Computed values

Crystal & System & Functional & Remark & Result \\
\hline
gaseous Mo(EtCp)(CO)(NO) & name: carbonyl(ethylcyclopentadienyl)(nitrosyl)molybdenum & ωB97M-V//ωB97X-D3(BJ) & - & spin multiplicity of the lowest electronic state 1 \\
single gas-phase pair of neutral O and Sr atoms & lowest state found, E(AB) − E(A) − E(B) & scalar-relativistic PBE0 & not checked against measurements & pair potential V(r) at r = 0.45 Å 867.7 eV; pair potential V(r) at r = 0.5 Å 646.2 eV; pair potential V(r) at r = 0.6 Å 376.5 eV; pair potential V(r) at r = 0.7 Å 221.0 eV; pair potential V(r) at r = 0.8 Å 127.8 eV; pair potential V(r) at r = 0.9 Å 73.42 eV \\
oxygen vacancy in amorphous In–Zn–O (In:Zn = 2:1) & mean over sites, Fermi level at the conduction band minimum, against ½O$_2$ & HSE06 (relaxed in HSE06) & a learned potential made the glass; not checked against measurements; some of its traps are shallow in r2SCAN, and may ionise in a larger cell & energy of formation for charge state 0 3.08 eV \\
gaseous Zr(tBu)Cl3⁻ & doublet, anion of: (tert-butyl)trichlorozirconium & ωB97X-D3(BJ) & - & Hirshfeld spin population ρ$_{spin}$ of each Cl 0.04 \\
single gas-phase pair of neutral K and Te atoms & lowest electronic state found, head-on collision, vs. center-of-mass energy & scalar-relativistic r²SCAN & not checked against measurements & distance of closest approach r$_0$ at E = 1 eV 2.181 angstrom; distance of closest approach r$_0$ at E = 3 eV 2.039 angstrom; distance of closest approach r$_0$ at E = 10 eV 1.773 angstrom; distance of closest approach r$_0$ at E = 30 eV 1.473 angstrom; distance of closest approach r$_0$ at E = 100 eV 1.153 angstrom; distance of closest approach r$_0$ at E = 300 eV 0.860 angstrom \\
the gas-phase dissociative ionization e⁻ + Hf(iPr)Cl3 → Hf(iPr)Cl2⁺ (rearranged) + Cl + 2 e⁻ & - & B2GP-PLYP-D3(BJ)//ωB97X-D3(BJ) & not checked against measurements & E$_{th}$ (thermochemical, 0 K) 12.03 eV \\
oxygen interstitial defect in a-Ga-Zn-O, Ga/Zn = 1/1 & at a site where it rests at charge 0 as a peroxide ion, with O bonded to Ga at 1.94 Å, Zn at 2.05 Å, Zn at 2.06 Å, and O bonded to Zn at 1.95 Å, Zn at 2.33 Å, Zn at 2.41 Å & HISS & a learned potential made the glass; not checked against measurements, and a related check on crystals missed; a single hole may be bound too weakly; one site in one model & (0/1-) acceptor level below the conduction band 1.53 eV; (1-/2-) double acceptor level below the conduction band 2.01 eV; (0/1-) acceptor level above the valence band 1.93 eV; (1-/2-) double acceptor level above the valence band 1.45 eV \\
single gas-phase pair of neutral Si and Sn atoms & lowest state found, E(AB) − E(A) − E(B) & scalar-relativistic MP2 & not checked against measurements & pair potential V(r) at r = 0.25 Å 7540.2 eV; pair potential V(r) at r = 0.3 Å 5022.9 eV; pair potential V(r) at r = 0.35 Å 3493.1 eV; pair potential V(r) at r = 0.4 Å 2459.4 eV; pair potential V(r) at r = 0.5 Å 1309.1 eV; pair potential V(r) at r = 0.6 Å 767.3 eV \\
gas-phase dissociative electron attachment e⁻ + Sb(OEt)3 → Sb(OEt)2⁻ + OEt & - & B2GP-PLYP-D3(BJ)//ωB97X-D3(BJ) & not checked against measurements; a structure keeps a stray imaginary mode & E$_{th}$ (thermochemical, 0 K) 2.11 eV \\
amorphous InZnO_x (In/Zn = 1/5) & Zn atom (neighbours O at 1.90, 1.96 and 1.96 Å; nearest metal Zn at 2.69 Å; 2.03 Å from the defect) at an O vacancy (charge +1; the missing O was bonded to 4 Zn; nearest metals Zn at 1.8 Å, Zn at 1.9 Å, Zn at 2.0 Å, Zn at 2.5 Å and Zn at 3.2 Å) & DFT (r2SCAN) & a learned potential made the glass; this form is never the stable one in HSE06 & s-channel spin population in the atom's projector augmented-wave sphere 0.021 electrons; p spin population ρ$_p$ inside the atom's PAW sphere 0.028 electrons; d-orbital spin population in the atom's PAW sphere 0.010 electrons \\
4H-SiC (P63mc) with Te on 6.25% of the Si sites (3.0×10²¹ cm⁻³) & periodic array of neutral dopants, site beside 4 C (quasi-cubic), at the undoped r2SCAN lattice, site symmetry m, no spin-orbit coupling & DFT (r2SCAN) & not checked against measurements; its carriers are neither clearly free nor bound & valence band edge shift due to doping (lowest split component) -0.209 eV; spectral weight of the lowest sublevel of the split valence band edge 15 %; doping-induced shift of the second-lowest sublevel of the split valence band edge -0.121 eV; SW of the 2nd-lowest VBM sublevel 76 % \\
Ti–O bond cleavage in TiF$_3$-OTi(OH)$_3$ (a cluster model of TiO$_2$) by F⁻ in aqueous solution & 3 additional explicit H₂O, etchant at 1 mol L⁻¹, path starting with binding of the new group at the metal center & ωB97M-V/C-PCM//B3LYP-D4 & this method missed its lab check; the metal has fewer neighbors than in many solids, so may react far more easily than its film; the metal may hold too few waters; ωB97M-V's barriers on metals are below measured ones; forms with a further bridge, which can be much lower, were left out & free energy of activation ΔG$_{act}$ (25 °C, max. rise from reactants or any prior minimum) 56.7 kJ/mol; base-10 logarithm of the per-bond Eyring rate in s⁻¹ at 25 °C and an etchant concentration of 1 mol L⁻¹ 2.9 \\